Calculated properties

- (100)-oriented TiTaGe₂Si₂ surface (C2), 4.3 Å thick: DFT (PBE) electron work function 4.35 eV
- Sn3S2Se4, Bi substituting for Sn (next to 3 S and 3 Se) in a sheet, 1 in 9: DFT (PBE) electron work function 6.07 eV
- (100)-oriented HfTiN surface (Pmn2₁), 6.2 Å thick: AM05 electron work function 2.62 eV
- Te, (0001)-cut slab, thickness of about 14 Å, with substitution of the outermost Te by S: PBEsol+D3(BJ) electron work function 5.36 eV
- (100)-oriented TiW surface (Cmmm), 4.7 Å thick: r2SCAN+SOC electron work function 3.61 eV
- PtAs₂, (001)-cut slab, thickness of about 11 Å, with substitution of the outermost As by P: DFT-LDA electron work function 5.13 eV
- YCl (R-3m), sheet, 1 layer: vdW-DF-C09 electron work function 4.71 eV
- MoW5 (Cmmm), (010) surface, 6.7 Å film: DFT-LDA electron work function 4.83 eV
- (0001)-oriented MoSn₂ surface (P6₂22), 7.4 Å thick: DFT (PBEsol) electron work function 4.26 eV
- AsP, neutral vacant P site (site 2 of 3) in a sheet, 36-atom simulation cell: DFT-LDA electron work function 4.61 eV
- TiSSe (P3m1), two-dimensional crystal, 1 ML: PBE+D3(BJ) (remark: doubtful) electron work function 5.38 eV
- (110)-oriented AgCuNiSn surface (F4̄3m), 8.9 Å thick: DFT-LDA electron work function 4.68 eV